Calculated properties

| Compound | Symmetry | Theory | Remark | Result |
|---|---|---|---|---|
| CsAg3S2 | C2/m | r2SCAN + spin-orbit coupling | The undoped crystal's own electrons and holes change the coefficient by 10 μV/K or more up to 10¹⁸ per cm³ at 600 K and up to 10¹⁹ at 900 K, and the second set's often at heavier doping and lower temperature too. Those values, of which some even have their sign reversed, hang on the gap, and on giving electrons and holes the same relaxation time. r2SCAN usually makes a gap too narrow. HSE06 gives these bands a gap of 1.31 eV | intrinsic carrier concentration at 600 K 4.6e+16 cm^-3; intrinsic carrier concentration at 900 K 9.5e+17 cm^-3 |
| Al2SiTe | I-42d | HSE06 + spin-orbit coupling | - | intrinsic carrier concentration at 900 K 9.8e+15 cm^-3 |
| Sr5P3F | P63/mcm | r2SCAN + spin-orbit coupling | - | intrinsic carrier concentration at 900 K 4.3e+16 cm^-3 |
| Sr3AlSb3 | Cmce | r2SCAN + spin-orbit coupling | The undoped crystal's own electrons and holes change the coefficient by 10 μV/K or more up to 10¹⁹ per cm³ at 900 K, and the second set's often at heavier doping and lower temperature too. Those values hang on the gap, and on giving electrons and holes the same relaxation time. r2SCAN usually makes a gap too narrow. HSE06 gives these bands a gap of 0.83 eV | intrinsic carrier concentration at room temperature 3.4e+13 cm^-3; intrinsic carrier concentration at 600 K 6.7e+16 cm^-3; intrinsic carrier concentration at 900 K 1.3e+18 cm^-3 |
| monoclinic indium monoselenide | - | r2SCAN + spin-orbit coupling | - | intrinsic carrier concentration at 600 K 1.6e+14 cm^-3; intrinsic carrier concentration at 900 K 2.4e+16 cm^-3 |
| copper cadmium germanium selenide | Pc | HSE06 + spin-orbit coupling | - | intrinsic carrier concentration at 600 K 3e+15 cm^-3; intrinsic carrier concentration at 900 K 1.1e+17 cm^-3 |
| PbSnS3 | Pnma | HSE06 + spin-orbit coupling | - | intrinsic carrier concentration at 900 K 1e+16 cm^-3 |
| Ag2HgSiTe2Se2 | C2 | HSE06 + spin-orbit coupling | - | intrinsic carrier concentration at 600 K 2.8e+15 cm^-3; intrinsic carrier concentration at 900 K 1.2e+17 cm^-3 |
| Ca3Cu2Zn2P4 | P-3m1 | HSE06 + spin-orbit coupling | - | intrinsic carrier concentration at 600 K 1.4e+17 cm^-3; intrinsic carrier concentration at 900 K 2.1e+18 cm^-3 |
| Pd3Bi2Se2 | C2/m | r2SCAN + spin-orbit coupling | The undoped crystal's own electrons and holes change the coefficient by 10 μV/K or more up to 10²¹ per cm³ at 300 K, up to 10²¹ at 600 K and up to 10²¹ at 900 K, and the second set's often at heavier doping and lower temperature too. Those values, of which some even have their sign reversed, hang on the overlap, and on giving electrons and holes the same relaxation time. r2SCAN can close a real gap. HSE06 gives these bands no gap | intrinsic carrier concentration at room temperature 1.5e+21 cm^-3; intrinsic carrier concentration at 600 K 1.5e+21 cm^-3; intrinsic carrier concentration at 900 K 1.6e+21 cm^-3 |
| CdZnO2 | Pmn21 | r2SCAN + spin-orbit coupling | The undoped crystal's own electrons and holes change the coefficient by 10 μV/K or more up to 10¹⁹ per cm³ at 600 K and up to 10²⁰ at 900 K, and the second set's often at heavier doping and lower temperature too. Those values, of which some even have their sign reversed, hang on the gap, and on giving electrons and holes the same relaxation time. r2SCAN usually makes a gap too narrow. HSE06 gives these bands a gap of 1.47 eV | intrinsic carrier concentration at room temperature 6.8e+15 cm^-3; intrinsic carrier concentration at 600 K 8.4e+17 cm^-3; intrinsic carrier concentration at 900 K 5.5e+18 cm^-3 |
| ErNiBC | P4/nmm | r2SCAN + spin-orbit coupling | The undoped crystal's own electrons and holes change the coefficient by 10 μV/K or more up to 10²¹ per cm³ at 300 K, up to 10²¹ at 600 K and up to 10²¹ at 900 K, and the second set's often at heavier doping and lower temperature too. Those values, of which some even have their sign reversed, hang on the overlap, and on giving electrons and holes the same relaxation time. r2SCAN can close a real gap | intrinsic carrier concentration at room temperature 2.2e+21 cm^-3; intrinsic carrier concentration at 600 K 2.3e+21 cm^-3; intrinsic carrier concentration at 900 K 2.3e+21 cm^-3 |